Within PET-MAD-S 1.6+D3(BJ) (machine-learned potential), GaBr2I (space group P-1) is found to have a GH of 5.15 GPa, a polycrystalline Young's modulus (Hill) of 13.00 GPa and a Poisson's ratio (Voigt–Reuss–Hill average) of 0.262.
Within PET-OMat-S+D3(BJ) (machine-learned potential), rhombohedral Ag1 Ca1 I1 Te1 (space group R-3m) is found to have a GH of 10.66 GPa, a polycrystalline Young's modulus (Hill) of 27.98 GPa, an elastic constant C11 of 48.31 GPa, an elastic constant C12 of 22.29 GPa, an elastic constant C13 of 15.01 GPa and an elastic constant C33 of 30.95 GPa.
chalcopyrite ZnGeN2 was studied in PET-MAD-S 1.6 (machine-learned potential), where its GH equals 102.0 GPa, its polycrystalline Young's modulus (Hill) equals 257.3 GPa, its elastic constant C11 equals 259.7 GPa, its elastic constant C12 equals 134.8 GPa, its elastic constant C13 equals 142.7 GPa and its elastic constant C33 equals 254.7 GPa.
cubic Hg1 Mg2 Pb1 (space group Fm-3m) was studied in LDA, where its GH equals 16.78 GPa, its polycrystalline Young's modulus (Hill) equals 45.61 GPa, its elastic constant C11 equals 83.29 GPa, its elastic constant C12 equals 39.20 GPa, its elastic constant C44 equals 13.97 GPa and its Poisson's ratio (Voigt–Reuss–Hill average) equals 0.359.
Within PET-MAD-S 1.6+D3(BJ) (machine-learned potential), Rb4SSe (space group P4/mmm) is found to have a GH of 7.17 GPa, a polycrystalline Young's modulus (Hill) of 18.90 GPa, an elastic constant C11 of 26.81 GPa, an elastic constant C12 of 13.81 GPa, an elastic constant C13 of 11.13 GPa and an elastic constant C33 of 29.78 GPa.
Within MACE-MPA-0 (machine-learned potential), tetragonal Ca5 Ge2 O2 Sr1 (space group I4/mmm) is found to have a GH of 46.52 GPa, a polycrystalline Young's modulus (Hill) of 112.2 GPa, a maximum phonon frequency at Γ (simulation cell) of 355.2 cm-1, a Poisson's ratio (Voigt–Reuss–Hill average) of 0.206, a longitudinal wave speed cL in a polycrystal of 6.044 km s⁻¹ and a polycrystalline shear wave velocity of 3.678 km s⁻¹.
Within PET-OMAD-S (machine-learned potential), tetragonal Ag1 Au2 Nb1 (space group P4/mmm) is found to have a GH of 38.61 GPa, a polycrystalline Young's modulus (Hill) of 106.6 GPa, an elastic constant C11 of 181.4 GPa, an elastic constant C12 of 122.1 GPa, an elastic constant C13 of 137.1 GPa and an elastic constant C33 of 185.4 GPa.
rhombohedral Al2 Ba1 Pt1 (space group R-3m) was studied in PET-OMat-S (machine-learned potential), where its GH equals 27.56 GPa, its polycrystalline Young's modulus (Hill) equals 71.19 GPa, its elastic constant C11 equals 134.5 GPa, its elastic constant C12 equals 47.44 GPa, its elastic constant C13 equals 24.87 GPa and its elastic constant C33 equals 76.36 GPa.
B2 PdAl was studied in PET-OMAD-S (machine-learned potential), where its GH equals 53.39 GPa, its polycrystalline Young's modulus (Hill) equals 143.5 GPa, its elastic constant C11 equals 190.7 GPa, its elastic constant C12 equals 134.9 GPa, its elastic constant C44 equals 82.28 GPa and its Poisson's ratio (Voigt–Reuss–Hill average) equals 0.344.
NbPdSi (space group I4mm) was studied in SevenNet-l3i5 (machine-learned potential), where its GH equals 21.78 GPa, its polycrystalline Young's modulus (Hill) equals 62.73 GPa, its elastic constant C11 equals 185.9 GPa, its elastic constant C12 equals 179.5 GPa, its elastic constant C13 equals 159.6 GPa and its elastic constant C33 equals 198.6 GPa.
rhombohedral La1 Mg2 O6 Ta1 (space group R-3) was studied in SevenNet-0 (machine-learned potential), where its GH equals 67.56 GPa, its polycrystalline Young's modulus (Hill) equals 175.3 GPa, its elastic constant C11 equals 244.7 GPa, its elastic constant C12 equals 103.5 GPa, its elastic constant C13 equals 90.16 GPa and its elastic constant C33 equals 239.6 GPa.
Within PET-MAD-S 1.6+D3(BJ) (machine-learned potential), monoclinic Ba2 Ca1 Se4 Sr1 (space group P2/m) is found to have a GH of 28.81 GPa, a polycrystalline Young's modulus (Hill) of 71.25 GPa, a Poisson's ratio (Voigt–Reuss–Hill average) of 0.237, a longitudinal wave speed cL in a polycrystal of 4.218 km s⁻¹, a polycrystalline shear wave velocity of 2.477 km s⁻¹ and a Debye temperature (elastic) of 258.2 K.
Within PET-OMat-S (machine-learned potential), Th3As4 (space group R-3m) is found to have a GH of 13.71 GPa, a polycrystalline Young's modulus (Hill) of 38.58 GPa, an elastic constant C11 of 102.4 GPa, an elastic constant C12 of 88.95 GPa, an elastic constant C13 of 65.09 GPa and an elastic constant C33 of 60.23 GPa.
Within PET-OMat-S (machine-learned potential), trigonal C3 Nb1 Ta2 W3 (space group P3m1) is found to have a GH of 124.2 GPa, a polycrystalline Young's modulus (Hill) of 321.9 GPa, an elastic constant C11 of 442.4 GPa, an elastic constant C12 of 142.1 GPa, an elastic constant C13 of 185.8 GPa and an elastic constant C33 of 453.2 GPa.
Within PBEsol, monoclinic Ge4 Pb1 S2 Sn1 Te4 (space group Cm) is found to have a GH of 27.78 GPa, a polycrystalline Young's modulus (Hill) of 68.66 GPa, a maximum phonon frequency at Γ (simulation cell) of 205.4 cm-1, an energy of mixing ΔE_mix (reference states: SnGe2STe2 and PbGe2STe2, both in space group P3m1) of -0.842 meV atom⁻¹, a Poisson's ratio (Voigt–Reuss–Hill average) of 0.236 and a longitudinal wave speed cL in a polycrystal of 3.548 km s⁻¹.
trigonal Mo3 N4 W1 (space group P-3m1) was studied in MACE-MPA-0 (machine-learned potential), where its GH equals 217.4 GPa, its polycrystalline Young's modulus (Hill) equals 559.7 GPa, its elastic constant C11 equals 709.2 GPa, its elastic constant C12 equals 315.6 GPa, its elastic constant C13 equals 251.4 GPa and its elastic constant C33 equals 900.4 GPa.